crystal  symmetry  system  functional  remark  formation enthalpy [eV]
YNb<sub>2</sub>Ru<sub>3</sub>  P4/mmm  neutral Ru<sub>Nb</sub> defect, 24-atom supercell, referenced to the pure elements  GGA-PBEsol  -  1.64
Lu<sub>3</sub>Pd<sub>4</sub>  R-3  neutral V<sub>Lu</sub> defect, 28-atom host supercell, Lu-rich regime  HSE  doubtful: it includes the strain energy of another functional's geometry  3.01
InGaB<sub>2</sub>N<sub>4</sub>  I-42m  neutral V<sub>In</sub> defect, 32-atom supercell, referenced to the pure elements  r²SCAN  -  3.17
Ta<sub>2</sub>NbV<sub>2</sub>N<sub>5</sub>  P3m1  neutral Nb<sub>Ta</sub> defect (site 2 of 2), 40-atom supercell, referenced to the pure elements  GGA-PBEsol  -  0.03
CuIn  P6<sub>3</sub>/mmc  neutral B<sub>i</sub> defect, 24-atom host supercell, Cu-rich regime  GGA-PBEsol  doubtful  1.73
CrRu<sub>3</sub>  Imm2  neutral Ru<sub>Cr</sub> defect, 36-atom host supercell, Cr-rich regime  HSE  doubtful: it includes the strain energy of another functional's geometry  -1.95
MgHg<sub>3</sub>Zn<sub>2</sub>Te<sub>6</sub>  P3m1  neutral V<sub>Zn</sub> defect (site 1 of 2), 36-atom supercell, referenced to the pure elements  PET-MAD-S 1.6+D3(BJ) (machine-learned potential)  -  2.60
MoCu<sub>5</sub>  R-3c  neutral V<sub>Cu</sub> defect (next to 10 Cu and 2 Mo), 36-atom host supercell, Cu-rich regime  r2SCAN+SOC  doubtful: it includes the strain energy of another functional's geometry  1.03
CsLaTe<sub>2</sub>  R-3m  neutral V<sub>Cs</sub> defect, 28-atom supercell, referenced to the pure elements  HSE  doubtful: it includes the strain energy of another functional's geometry  3.23
La<sub>2</sub>AgAl<sub>7</sub>  P4mm  neutral V<sub>Ag</sub> defect, 40-atom supercell, referenced to the pure elements  vdW-DF-cx  doubtful: it includes the strain energy of another functional's geometry  1.06
SnGe<sub>3</sub>C<sub>2</sub>  P3m1  neutral V<sub>C</sub> defect (next to 1 Ge and 3 Sn), 24-atom supercell, referenced to the pure elements  r²SCAN  -  -0.33
MnAu<sub>9</sub>Ag<sub>2</sub>  P4/mmm  neutral O<sub>i</sub> defect, 24-atom supercell, referenced to the pure elements  DFT-LDA  not the ground state; doubtful: it includes the strain energy of another functional's geometry  0.55
Ca<sub>3</sub>Ag<sub>2</sub>Al<sub>7</sub>  R-3m  neutral C<sub>i</sub> defect, 48-atom supercell, referenced to the pure elements  MACE-MPA-0 (machine-learned potential)  -  1.68
CdIn<sub>2</sub>SnO<sub>6</sub>  R3  neutral V<sub>O</sub> defect (site 1 of 2), 30-atom supercell, referenced to the pure elements  DFT-LDA  doubtful: it includes the strain energy of another functional's geometry  3.97
Hf<sub>3</sub>Rh<sub>3</sub>Ni<sub>2</sub>B  P-62m  neutral B<sub>Ni</sub> defect, 27-atom supercell, referenced to the pure elements  r2SCAN+rVV10  -  0.65
Sc<sub>2</sub>CuGa<sub>2</sub>  P4/mbm  neutral V<sub>Cu</sub> defect, 30-atom supercell, referenced to the pure elements  GGA-PBEsol  -  1.64